Calculations on the aqueous reaction Si(NH2)(OH)2-NHSiH3 + OH⁻ (Si–N scission, SiN_x cluster model) (explicit solvation by 3 further H2O, 1 mol dm⁻³ etchant, by an associative mechanism) with ωB97M-V/SMD//B3LYP-D4 (remark: this method missed its lab check) yield a Gibbs free energy change for forming the third intermediate (adduct) from the isolated reactants at 25 °C of -6.1 kJ mol⁻¹, a ΔG of adduct intermediate IM4 with respect to the separate reactants at 25 °C of 40.4 kJ mol⁻¹ and a G(product complex) − G(separated reactants) at 25 °C of -30.1 kJ mol⁻¹.

Calculations on Si-O cleavage by aqueous HO2⁻ (O-O bond preserved) in a Si(OH)F2-OSiH3 cluster representing SiO2 (explicit solvation by 3 further H2O, 1 mol dm⁻³ etchant, by an associative mechanism) with ωB97M-V/C-PCM//B3LYP-D4 (remark: this method missed its lab check) yield a Gibbs free energy change for forming the third intermediate (adduct) from the isolated reactants at 25 °C of 6.3 kJ mol⁻¹, a relative Gibbs energy of TS4 (Si-O bond breaking, 25 °C, separated reactants set to zero) of 6.0 kJ mol⁻¹ and a G(product complex) − G(separated reactants) at 25 °C of -34.3 kJ mol⁻¹.

With ωB97M-V/SMD//B3LYP-D4, we obtain for aqueous-phase silicon–oxygen bond scission by H3PO4 in silicon oxynitride modeled as the Si(OSiH3)2(NH2)-OSiH3 cluster (explicit solvation by 3 further H2O, 1 mol dm⁻³ etchant, by an associative mechanism) (remark: this method missed its lab check) a Gibbs free energy change for forming the third intermediate (adduct) from the isolated reactants at 25 °C of 18.9 kJ mol⁻¹, a ΔG of adduct intermediate IM4 with respect to the separate reactants at 25 °C of 19.4 kJ mol⁻¹, a relative Gibbs energy of TS4 (Si-O bond breaking, 25 °C, separated reactants set to zero) of 33.2 kJ mol⁻¹ and a G(product complex) − G(separated reactants) at 25 °C of -6.0 kJ mol⁻¹.

Calculations on the acid-hydrolytic rupture of the Si–N linkage of Si(NH2)2F-NHSiH3 (a molecular model of silicon nitride) by H3O⁺ in aqueous media (1 further explicit water, etchant at 1 mol/L, associative path) with PBE0-D3(BJ)/SMD//B3LYP-D4 (remark: this method missed its lab check; with so few waters the separated reactants lie too high, so the etchant seems too reactive) yield a Gibbs free energy change for forming the third intermediate (adduct) from the isolated reactants at 25 °C of -112.0 kJ mol⁻¹, a relative Gibbs energy of TS4 (Si-N bond breaking, 25 °C, separated reactants set to zero) of -92.6 kJ mol⁻¹ and a G(product complex) − G(separated reactants) at 25 °C of -126.3 kJ mol⁻¹.

With ωB97M-V/C-PCM//B3LYP-D4, we obtain for the cleavage of the Hf–O bond by aqueous HF2⁻ in the Hf(OH)3-OHf(OH)3 cluster model of HfO2 (extra explicit waters: 2, etchant: 1 M, path: new group binds to the metal first) (remark: this method missed its lab check; includes the metal's uptake of water; the metal may hold too few waters; forms with a further bridge, which can be much lower, were left out) a Gibbs free energy of the third intermediate (bond intact, new non-water ligand on the metal) relative to the separated reactants at 25 °C of -232.7 kJ mol⁻¹, a relative Gibbs energy of TS4 (Hf-O bond breaking, 25 °C, separated reactants set to zero) of -159.1 kJ mol⁻¹ and a G(product complex) − G(separated reactants) at 25 °C of -174.8 kJ mol⁻¹.

With ωB97M-V/C-PCM//B3LYP-D4, we obtain for the aqueous cleavage of the Ge-O bond of Ge(OH)2F-OSiH3 (a cluster model of SiGe's oxide) by F⁻ (3 further explicit waters, etchant at 1 mol/L, associative path) (remark: this method missed its lab check) a Gibbs free energy change for forming the third intermediate (adduct) from the isolated reactants at 25 °C of 5.2 kJ mol⁻¹, a relative Gibbs energy of TS4 (Ge-O bond breaking, 25 °C, separated reactants set to zero) of 9.0 kJ mol⁻¹ and a G(product complex) − G(separated reactants) at 25 °C of -21.0 kJ mol⁻¹.

With r²SCAN-D4/SMD//B3LYP-D4, we obtain for the wet-etch step in which NH3 in water breaks the Si-O bond of the SiO2 cluster model Si(OH)F2-OSiH3 (explicit solvation by 3 further H2O, 1 mol dm⁻³ etchant, by an associative mechanism) (remark: this method missed its lab check) a Gibbs free energy change for forming the third intermediate (adduct) from the isolated reactants at 25 °C of 42.6 kJ mol⁻¹, a relative Gibbs energy of TS4 (Si-O bond breaking, 25 °C, separated reactants set to zero) of 43.5 kJ mol⁻¹ and a G(product complex) − G(separated reactants) at 25 °C of 16.4 kJ mol⁻¹.

Calculations on the In–As bond-breaking reaction of the InAs model cluster In(OH)2(H2O)-AsH2 with AcOH in water (extra explicit waters: 3, etchant: 1 M, path: new group binds to the metal first) with LC-ωPBE-D3(BJ)/SMD//B3LYP-D4 (remark: this method missed its lab check; includes the metal's uptake of water; the metal may hold too few waters) yield a Gibbs free energy of the third intermediate (bond intact, new non-water ligand on the metal) relative to the separated reactants at 25 °C of -2.0 kJ mol⁻¹ and a G(product complex) − G(separated reactants) at 25 °C of -3.8 kJ mol⁻¹.

Calculations on the aqueous-phase F⁻ attack that cleaves the Si–N bond of the SiN_x model cluster Si(NH2)2F-NHSiH3 (explicit solvation by 6 further H2O, 1 mol dm⁻³ etchant, by an associative mechanism) with PBE0-D3(BJ)/SMD//B3LYP-D4 (remark: this method missed its lab check) yield a Gibbs free energy change for forming the third intermediate (adduct) from the isolated reactants at 25 °C of -25.6 kJ mol⁻¹, a Gibbs free energy change at 25 °C from the separated reactants to transition state 4 (in which 2 H transfers occur) of 26.1 kJ mol⁻¹, a ΔG of adduct intermediate IM4 with respect to the separate reactants at 25 °C of -5.7 kJ mol⁻¹, a Gibbs energy of the fifth transition state relative to the separated reactants (Si-F forms and H transfer, 25 °C) of 36.8 kJ/mol, a relative free energy ΔG of the adduct IM5 at 25 °C (separated reactants taken as zero) of -2.5 kJ mol⁻¹ and a Gibbs free energy of intermediate 6 (adduct) relative to the separated reactants at 25 °C of 1.6 kJ mol⁻¹.

With ωB97M-V/SMD//B3LYP-D4, we obtain for the aqueous cleavage of the Si-N bond of Si(NH2)3-N(SiH3)2 (a cluster model of silicon nitride) by water (helped by NH4⁺) (explicit solvation by 3 further H2O, 1 mol dm⁻³ etchant, by an associative mechanism) (remark: this method missed its lab check) a Gibbs free energy change for forming the third intermediate (adduct) from the isolated reactants at 25 °C of 11.5 kJ mol⁻¹, a Gibbs free energy change at 25 °C from the separated reactants to transition state 4 (in which 2 H transfers occur) of 25.9 kJ mol⁻¹, a ΔG of adduct intermediate IM4 with respect to the separate reactants at 25 °C of -51.6 kJ mol⁻¹, a relative free energy ΔG of the adduct IM5 at 25 °C (separated reactants taken as zero) of 27.3 kJ mol⁻¹, a Gibbs energy of the sixth transition state relative to the separated reactants (H transfer, 25 °C) of 29.6 kJ/mol and a Gibbs free energy of intermediate 6 (adduct) relative to the separated reactants at 25 °C of 16.0 kJ mol⁻¹.

Calculations on Si nitride Si-N scission by HF (Si(NH2)3-N(SiH3)2 cluster, aqueous phase) (explicit solvation by 3 further H2O, 1 mol dm⁻³ etchant, by an associative mechanism) with ωB97M-V/C-PCM//B3LYP-D4 (remark: this method missed its lab check) yield a Gibbs free energy change for forming the third intermediate (adduct) from the isolated reactants at 25 °C of -43.6 kJ mol⁻¹, a Gibbs free energy change at 25 °C from the separated reactants to transition state 4 (in which 2 H transfers occur) of 30.9 kJ mol⁻¹, a ΔG of adduct intermediate IM4 with respect to the separate reactants at 25 °C of 17.3 kJ mol⁻¹ and a G(product complex) − G(separated reactants) at 25 °C of -63.4 kJ mol⁻¹.

Calculations on the wet-etch step in which HCl in water breaks the Si-O bond of the SiO2 cluster model SiF3-OSiH3 (1 M pre-complexed etchant, +3 explicit H2O, associative route) with PBE0-D3(BJ)/SMD//B3LYP-D4 (remark: this method missed its lab check) yield a Gibbs free energy change for forming the third intermediate (adduct) from the isolated reactants at 25 °C of 58.8 kJ mol⁻¹, a Gibbs free energy of TS4 (Si–O cleavage and H transfer) relative to the separated reactants at 25 °C of 83.8 kJ mol⁻¹ and a G(product complex) − G(separated reactants) at 25 °C of 53.9 kJ mol⁻¹.